As1 Bi4 P1 S1 Se3 in Cm, #8
functional: DFT-LDA
remark: doubtful: it includes the strain energy of another functional's geometry
formation energy referenced to the Cm phases of Bi$_{4}$As$_{2}$Se$_{3}$S and Bi$_{4}$P$_{2}$Se$_{3}$S: 3.200 meV per atom